DFT results

| compound | space group | case | theory | remark | result |
|---|---|---|---|---|---|
| cubic PtNa2H6 | Fm-3m, no. 225 | under biaxial strain of +3% in the (001) plane, other dimensions fixed | rVV10 | - | computed band-gap energy 3.41 eV |
| TaC2 | P6/mmm | - | PBE | - | DOS within ~0.2 eV of E_F 0.453 states/eV per atom; mean magnitude of the group velocity on the Fermi surface 7.682 10⁵ m/s; ħω_p (directional average) 9.821 eV; basal-plane Drude plasma energy ħω_p 9.934 eV; intraband plasma energy for polarisation parallel to the c axis 9.592 eV; (ρλ)_avg over directions 4.588 10⁻¹⁶ Ω m² |
| tetragonal Al2AgCo | P4/mmm, no. 123 | at the lattice parameters of CoCuAl2 | PBEsol | doubtful | highest spin moment of any atom 0.450 μB |
| FeCoPt2 | F-43m | - | EAM (force field) | - | Hill-averaged shear modulus G_H 59.95 GPa; Young's modulus E in the Hill approximation 166.8 GPa; single-crystal elastic constant C11 296.6 GPa; single-crystal elastic constant C12 236.0 GPa; single-crystal elastic constant C44 94.41 GPa; isotropic Poisson ratio (VRH) 0.392 |
| HgB2CGe | Pmn21 | - | rev-vdW-DF2 | - | average volume per atom 15.0 Å³/atom |
| rhombohedral Cu2Pt2Co | R3m, no. 160 | uniaxial strain ε = +3% along [11-20] | EAM (force field) | - | average volume per atom 12.7 Å³/atom |
| trigonal TiSi3C4 | P3m1, no. 156 | - | PET-OMAD-S (machine-learned potential) | - | average volume per atom 11.0 Å³/atom |
| tetragonal ordered Ta0.5Nb0.5VO5 | P4, no. 75 | uniaxial strain ε = +1.6% along [001] | PBEsol | - | average volume per atom 13.3 Å³/atom |